crystal; system; functional; density of states within about 0.2 eV of the Fermi level [states/eV per atom]
TaS2; sheet; LDA; 0.730